DFT results

Crystal & Case & Theory & Electron affinity χ [eV] & lab value \\
\hline
(100) tetragonal HfO2 surface & 9.0 Å thin film & revTPSS & 1.72 & HfO2 (phase not stated): electron affinity = 2.7 eV \\
WTe2 & neutral W-on-Te antisite in a sheet, 36-atom cell & HSE06 & 3.85 & - \\